Calculated properties

low-density amorphous InGaZnO4 (5.24 g/cm³) with an O vacancy, mean over samples by DD-PBE0 + transition-state theory with r²SCAN prefactors (remark: a learned potential made the glass; not checked against measurements) → effective activation energy of defect diffusion, charge state +2, 100 to 400 °C 1.73 eV